First-principles data

wolframite-type MoNiO₄, Se_{Mo}, 1/4 substitution by r2SCAN meta-GGA (remark: not the ground state) => net spin magnetization integrated over the cell 8 μ_B, highest spin moment of any atom 1.658 μ_B
trigonal Sn₃Ca₉O₂ (P3̄m1), neutral Vac_{Ca} (14-fold site), 28-atom supercell by r2SCAN meta-GGA => net spin magnetization integrated over the cell 2 μ_B, highest spin moment of any atom 0.042 μ_B
orthorhombic CaSiN₂ (Pna2₁), C_{N} (site 1 of 2), 1/16 substitution by r2SCAN+D3(BJ)-ATM => net spin magnetization integrated over the cell 1 μ_B, highest spin moment of any atom 0.415 μ_B
SrCa2TeO6 (R-3), N substituting for O, 1 in 18 by r2SCAN meta-GGA => net spin magnetization integrated over the cell 1 μ_B, highest spin moment of any atom 0.698 μ_B
cubic FeLaBa₂O₆ (Fm3̄m), Zr_{La}, 1/4 substitution by DFT (PBEsol) (remark: doubtful: the cell isn't fully relaxed) => net spin magnetization integrated over the cell 11.29 μ_B, highest spin moment of any atom 2.342 μ_B
chalcopyrite ZnSiAs₂, Hf_{Zn}, doped with 25% hafnium by vdW-DF2 (remark: doubtful) => net spin magnetization integrated over the cell 0.242 μ_B, highest spin moment of any atom 0.132 μ_B
monoclinic ordered SnS₁.₂Se₀.₈ (Cm), P_{Se} (site 3 of 4), 1/8 substitution by r2SCAN+D3(BJ) (remark: doubtful) => net spin magnetization integrated over the cell 0.333 μ_B, highest spin moment of any atom 0.110 μ_B
hexagonal KSe (P6̄2m), neutral Vac_{K} (site 1 of 2), 36-atom supercell by r2SCAN meta-GGA (remark: doubtful: the moment doesn't fit the electron count, so bands are partly filled on this k-mesh) => net spin magnetization integrated over the cell 0.512 μ_B, highest spin moment of any atom 0.062 μ_B
ilmenite-type MgGeO₃ (R3̄), P_{Mg}, 1/8 substitution by HLE17 => net spin magnetization integrated over the cell 0.995 μ_B, highest spin moment of any atom 0.389 μ_B
orthorhombic TiBr₂I (Ama2), neutral Vac_{Ti}, 32-atom supercell by r2SCAN+D3(BJ) (remark: doubtful) => net spin magnetization integrated over the cell 0.562 μ_B
RbAlS2 (C2), Zn substituting for Al (site 1 of 2), 25% Zn by AM05 => net spin magnetization integrated over the cell 0.990 μ_B, highest spin moment of any atom 0.097 μ_B
tetragonal Ag₂TeI₄ (I4/m), As_{Te}, 1/4 substitution by r2SCAN meta-GGA => net spin magnetization integrated over the cell 0.997 μ_B, highest spin moment of any atom 0.409 μ_B